Computed values

| crystal | space group | method | polycrystalline shear modulus in the Voigt-Reuss-Hill approximation [GPa] | isotropic Young's modulus in the Voigt–Reuss–Hill (VRH) scheme [GPa] | polycrystalline Poisson's ratio ν (Hill average) | longitudinal wave speed cL in a polycrystal [km/s] | S-wave velocity of the polycrystalline material [km/s] | elastic Debye temperature θD [K] |
|---|---|---|---|---|---|---|---|---|
| monoclinic Fe3NiSb4 | P2/m | SevenNet-l3i5 (machine-learned potential) | 41.12 | 110.4 | 0.342 | 4.448 | 2.181 | 282.9 |